Calculated properties

According to MACE-MPA-0+D3(BJ) (machine-learned potential), Kr [P63/mmc, no. 194] has a volume of 50.3 Å³/atom.
At the DFT-HSE06 level, LiInGeSe4 [I-4, no. 82] shows a mean electron effective mass of 0.23 m_e.
At the PBEsol+DMFT level, VTaSiC3 [P3m1, no. 156] (-1% uniaxial strain parallel to [1-100]) shows a largest lasting moment of a d shell in the paramagnet of 0.187 μB, a largest instantaneous moment of a d shell of 1.700 μB and a mass enhancement of the quasiparticles of 1.115.
At the SOGGA level, CoAuAgSn2 [P3m1, no. 156] (spin-unpolarized) shows a density of states within about 0.4 eV of the Fermi level of 0.443 states/eV per atom and an energy relative to the ferromagnetic start of 0.01 meV per Co atom.
According to optB86b-vdW, Ta5Cr2 [R-3m] (+0.75% biaxial strain in the (0001) plane) has a density of states within about 0.2 eV of the Fermi level of 1.071 states/eV per atom.
At the rev-vdW-DF2 level, Nb2GaC MAX phase [P63/mmc, no. 194] shows a computed band gap of 0.00 eV.
According to MGGAC, C2H8N6NiS2 [P21/c, no. 14] (at 1 GPa) has a computed band gap of 2.04 eV.
According to DFT (LDA), Na3MoO4 [I-42m, no. 121] has a net magnetic moment of 0.12 μB/atom.
According to DFT-r2SCAN, CrFe2S4 [Cm, no. 8] has a spin polarisation near the Fermi level of 33.08 % and a largest spin moment on one atom of 3.410 μB.
At the DFT-PBEsol level, Fe4Mn8In3Ga [Pm-3m, no. 221] shows a density of 8.401 g/cm³, a mean distance to the nearest neighbour of 2.543 Å, a lattice constant a of 5.971 Å and a mean distance from the Mn site to its 14 nearest neighbours of 2.757 Å.
At the PET-OMat-S (machine-learned potential) level, Fe4Ir2GaSn [P-4m2] shows a shear modulus (Hill average) of 54.99 GPa, a Young's modulus (Hill average) of 149.5 GPa, an elastic constant C11 of 281.1 GPa, an elastic constant C12 of 83.76 GPa, an elastic constant C13 of 165.4 GPa and an elastic constant C33 of 207.2 GPa.
At the DFT (LDA) level, ZnY2Pd3 [P4/mmm, no. 123] (+1% (001) biaxial strain) shows a volume of 18.0 Å³/atom.
At the MACE-MPA-0 (machine-learned potential) level, Pb2CuFeO3S [P4/nmm] (remark: without LO-TO splitting) shows a highest zone-center phonon frequency of 460 cm-1.
At the DFT-HSE06 level, Cs2N3I [P4/mbm] (on the lattice of Cs2N3Br) shows a mean electron effective mass of 0.55 m_e.
According to vdW-DF-cx, AgIn2F7 [R-3m, no. 166] (remark: doubtful: the gap is so narrow that the bands may be inverted) has a hole mass (harmonic mean over directions) of 5.059 m_e.
According to DFT-PBEsol, TaMoCo5Pt [P4/mmm, no. 123] has a volume of 12.0 Å³/atom.
According to rVV10, C14H4Cl6N4 [P-1, no. 2] has a formation energy of -0.08 eV/atom.
According to SevenNet-0 (machine-learned potential), ZrRuCo4 [F-43m, no. 216] (-1% (001) biaxial strain) has a volume of 12.7 Å³/atom.
According to DFT-r2SCAN, Ta6WPd [I4/mmm] has an elastic constant C33 of 279.7 GPa, an elastic constant C44 of 105.8 GPa, a Poisson's ratio (Hill average) of 0.332, a longitudinal speed of sound in a polycrystal of 4.502 km/s, a transverse speed of sound in a polycrystal of 2.260 km/s and an elastic Debye temperature of 291.8 K.
According to PET-OMat-S (machine-learned potential), MnCo6Ga6 [Immm, no. 71] has a shear modulus (Hill average) of 48.34 GPa, a Young's modulus (Hill average) of 127.2 GPa, a Poisson's ratio (Hill average) of 0.316, a longitudinal speed of sound in a polycrystal of 4.724 km/s, a transverse speed of sound in a polycrystal of 2.449 km/s and an elastic Debye temperature of 346.2 K.
According to DFT-r2SCAN, LaYRe2CSi2 [Cm, no. 8] has a mean distance from the Re site to its first shell of neighbours of 1.943 Å.
According to PET-OMat-S+D3(BJ) (machine-learned potential), NiAg2Mn2O6 [R3, no. 146] has a volume of 11.6 Å³/atom.
According to mBEEF, CoCu3Al6 [P3m1, no. 156] has a density of states within about 0.2 eV of the Fermi level of 0.183 states/eV per atom.
At the DFT-r2SCAN level, Ta3V2CN4 [P3m1, no. 156] shows an elastic constant C33 of 852.1 GPa, an elastic constant C44 of 203.1 GPa, a Poisson's ratio (Hill average) of 0.221, a longitudinal speed of sound in a polycrystal of 7.383 km/s, a transverse speed of sound in a polycrystal of 4.420 km/s and an elastic Debye temperature of 674.3 K.